First-principles data

r2SCAN+rVV10 predicts that (cyclopentadienyl)tris(dimethylamido)hafnium adsorbed on a full inhibitor layer of butylamine (bound by BuNH2 → C4H10N* + ½ H2; 6.1 per nm²), less one molecule per cell, on Cu (111), bare (slab cell with a surface area of 1.48 nm²) (remark: not checked against measurements) has a molecular E_ads, negative for exothermic adsorption of -0.56 eV.
HSE06 (partly with r2SCAN force constants) + T-matrix and Boltzmann transport gives the point defect H_i in bixbyite indium sesquioxide (charge state +1, free-carrier scattering neglected, defect concentration 1 × 10²⁰ cm⁻³) (remark: the same calculation in r2SCAN missed its lab check on dopants that give free carriers; the defect's scattering is probably a little low) an average rate of phonon scattering by defects at 0.5 THz from bond-stiffness changes alone of 0.0091 ns⁻¹, an average rate of phonon scattering by defects at 1 THz from bond-stiffness changes alone of 0.16 ns⁻¹, an average rate of phonon scattering by defects at 1.5 THz from bond-stiffness changes alone of 0.89 ns⁻¹, an average rate of phonon scattering by defects at 2 THz from bond-stiffness changes alone of 3.5 ns⁻¹, an average rate of phonon scattering by defects at 3 THz from bond-stiffness changes alone of 20 ns⁻¹ and an average rate of phonon scattering by defects at 4 THz from bond-stiffness changes alone of 26 ns⁻¹.
DFT-r2SCAN gives a Ga atom (bonded to 4 O; 2.83 Å from the defect) at an O vacancy (charge +2; the missing O was bonded to 2 Ga and 1 Zn; nearest metals Zn at 2.1 Å, Ga at 2.3 Å, Ga at 2.8 Å, Zn at 3.1 Å and In at 3.1 Å) in amorphous In-Ga-Zn oxide (In:Ga:Zn = 2:1:2) (remark: not checked against measurements; a learned potential made the glass; without the cell's charged background, about 0.2 eV higher per unit of positive charge; with the core hole its sign may differ) an initial-state Ga 1s core-level shift (CLS) from the mean Ga binding energy in the defect-free film of 0.43 eV and a Ga 1s binding energy shift without final-state effects, relative to the same atom in the absence of the defect of 0.24 eV.
B3LYP-D4/C-PCM gives the sixth transition state in the aqueous cleavage of the Si-N bond of Si(OSiH3)(NH2)2-NHSiH3 (a cluster model of silicon oxynitride) by water (helped by H3PO4) (3 further explicit waters, etchant at 1 mol/L, associative path; at this point: 2 H transfers) a distance between the central Si and the leaving N of 1.801 angstrom and an imaginary frequency magnitude of 986 cm-1.
ωB97M-V//ωB97X-D3(BJ) gives F⁺ elimination from CHF2I⁺ in vacuum to yield CHFI (remark: not checked against measurements) a dissociation energy D_0 of 12.59 eV.
DFT-r2SCAN predicts that the (101) twin boundary in MnP-type NiSi with interstitial H (solute coverage of one atom per 1.01 nm²) (remark: not checked against measurements) has a lowest segregation energy relative to an interstitial site in bulk NiSi (negative = favored) of -0.79 eV.
r2SCAN + transition-state theory with a kT/h prefactor gives O-vacancy defect near the interface of an amorphous HfO2 film on amorphous Al2O3 (0.9 Å into the amorphous HfO2 from interface 1, total charge +2, reaction: H in the O vacancy + H on a nearby anion → the vacancy + H2) (remark: one path at one site in one model; may include a change elsewhere in the stack; not checked against measurements) a log10 of the forward rate constant (s⁻¹) from the ZPE-corrected barrier at 125 °C of 0.3 and a log10 of the forward rate constant (s⁻¹) from the ZPE-corrected barrier at 400 °C of 5.7.
DFT-PBEsol predicts that SrTiO3 in its perovskite form ((001) film at +1% biaxial strain, space group Ima2) (remark: not checked against measurements) has an E(strained) − E(stress-free) of 6.8 meV per formula unit and a ½(σ11 + σ22) in the film plane (positive when tensile) of 2.0 GPa.
ωB97M(2)//PBE0-D3(BJ) predicts that gaseous Cr(dmap)3 (dmap: 1-dimethylamino-2-propoxo) has an E(BS doublet) − E(quartet) of 67.7 kJ/mol.
transition-state theory on r2SCAN+rVV10 gives the reaction N-H* + Ru(C6H6)(chd) → N-Ru(C6H6)(chd·H)* (Ru(C6H6)(chd) = (benzene)(1,3-cyclohexadiene)ruthenium) on amorphous Si3N4 with surface densities of 4.3 NH2 and 4.3 NH per nm² (surface cell area 1.16 nm², p = 10 Pa) (remark: this method missed its lab check on sticking probabilities; a lower path may exist; its edge-sharing tetrahedra may be unusually reactive; one patch of a glass that a learned potential made; other bonds change too; the slab has a lower form) an Arrhenius Ea of the reaction from the adsorbed state at 250 °C of 1.73 eV, a log10 of the prefactor of the reaction from the adsorbed state in s⁻¹ at 250 °C of 13.3, a log10 k_fwd (k_fwd in s⁻¹, adsorbed reactant) at 250 °C of -3.4, a log10 kr (reverse reaction, kr in s⁻¹) at 250 °C of 6.5 and a log10 of the site-normalised forward rate (s⁻¹) at 250 °C, reverse step neglected of -9.5.
r2SCAN+rVV10 gives the reaction MoF6 → MoF5* + F* on TiN(100) (clean surface) (slab cell with a surface area of 1.16 nm²) (remark: a structure isn't fully relaxed) a Bader atomic charge of the Ti atom taking part in the reaction, at the transition state of 1.92 e, a Bader atomic charge of the Mo atom taking part in the reaction, at the transition state of 2.20 e and a Bader atomic charge of the F atom taking part in the reaction, at the transition state of -0.72 e.
r2SCAN+rVV10 gives the reaction N-H* + Zr(NMe2)4 → N-Zr(NMe2)3* + HNMe2 (first ligand exchange) on NH2/H-terminated Si(100)-(2×1) (one of each per dimer, all NH2 on the same side of the dimer row) (lateral cell size 1.18 nm²) a zero-point correction to the barrier height measured from the adsorbed reactants of -0.07 eV, a ΔZPE (separated reactants → transition state) of -0.09 eV, a zero-point vibrational energy (ZPVE) correction to the adsorption energy prior to reaction of -0.01 eV and a ΔE_ZPE of reaction, separated products minus separated reactants of 0.00 eV.